Computed values

Mg-doped orthorhombic Pbcn HfO2 with 3.12% of cation sites doped and charge-compensating O vacancies on 1.56% of O sites, fully relaxed, single Hf31MgO63 SQS | HSE06 on r2SCAN+rVV10 geometries (remark: not checked against measurements) | energy relative to the polar Pca21 phase 12.5 meV per formula unit
P21/c monoclinic Hf0.5Zr0.5O2 with 6.25% La and 6.25% Sc cation-site substitution and 3.12% compensating O-site vacancies, fully relaxed, single Hf14Zr14La2Sc2O62 SQS | r2SCAN+rVV10 (remark: not checked against measurements; the polar phase is strongly distorted) | energy relative to the polar Pca21 phase -15.8 meV per formula unit
(Al,Ta)-codoped Hf0.5Zr0.5O2 in the non-polar Pbcn phase, with Al on 6.25% and Ta on 6.25% of cation sites, fully relaxed, single Hf14Zr14Al2Ta2O64 SQS | r2SCAN+rVV10 (remark: not checked against measurements) | energy relative to the polar Pca21 phase 43.4 meV per formula unit
antipolar orthorhombic (Pbca) HfO2 with Sc on 18.8% of the cation sites and compensating vacancies on 4.69% of the O sites, stress-free, one quasi-random Hf26Sc6O61 cell | r2SCAN (remark: not checked against measurements; the polar phase is strongly distorted; a more distorted form of the stress-free polar phase is lower) | energy relative to the polar Pca21 phase -10.4 meV per formula unit
Si-doped t-Hf0.5Zr0.5O2 (P42/nmc) with 6.25% cation substitution and 3.12% of O sites vacant, the vacancies left uncompensated, fully relaxed, single Hf15Zr15Si2O62 SQS | LDA (remark: the same calculation in r2SCAN+rVV10 missed its lab check; the polar phase is strongly distorted; the tetragonal cell is distorted, and is tetragonal only on average) | energy relative to the polar Pca21 phase -9.9 meV per formula unit
monoclinic (P21/c) HfO2 with Nb on 12.5% of the cation sites and N on 6.25% of the anion sites, stress-free, one quasi-random Hf28Nb4O60N4 cell | HSE06 on r2SCAN+rVV10 geometries (remark: not checked against measurements) | energy relative to the polar Pca21 phase -80.3 meV per formula unit
Sc-substituted Pbca HfO2 (antipolar orthorhombic), Sc/(all cations) = 6.25%, compensating O vacancy site fraction = 1.56%, fully relaxed, single Hf30Sc2O63 SQS | r2SCAN (remark: not checked against measurements) | energy relative to the polar Pca21 phase -12.4 meV per formula unit
Hf0.5Zr0.5O2 in the tetragonal P42/nmc phase with 6.25% anion-site N substitution and compensating vacancies on 3.12% of the O sites, fully relaxed, single Hf16Zr16O58N4 SQS | LDA (remark: the same calculation in r2SCAN+rVV10 missed its lab check) | energy relative to the polar Pca21 phase -3.3 meV per formula unit
non-polar orthorhombic (Pbcn) Hf0.75Zr0.25O2 with uncompensated vacancies on 1.56% of the O sites, fully relaxed, single Hf24Zr8O63 SQS | r2SCAN+rVV10 (remark: not checked against measurements) | energy relative to the polar Pca21 phase 94.1 meV per formula unit
cation-anion co-doped m-Hf0.5Zr0.5O2 (P21/c), La on 12.5% of cation sites, F on 6.25% of anion sites, fully relaxed, single Hf14Zr14La4O60F4 SQS | r2SCAN+rVV10 (remark: not checked against measurements) | energy relative to the polar Pca21 phase -13.8 meV per formula unit
monoclinic (P21/c) HfO2 with In on 12.5% of the cation sites and Nb on 12.5% of the cation sites, stress-free, one quasi-random Hf24In4Nb4O64 cell | LDA (remark: not checked against measurements) | energy relative to the polar Pca21 phase -35.3 meV per formula unit
antipolar orthorhombic (Pbca) ZrO2 with Ce on 12.5% of the cation sites, with the dopants filling adjacent cation planes in turn, normal to the polar phase's c axis, variable-cell relaxation to zero stress, Zr28Ce4O64 supercell | r2SCAN (remark: not checked against measurements) | energy relative to the polar Pca21 phase -5.9 meV per formula unit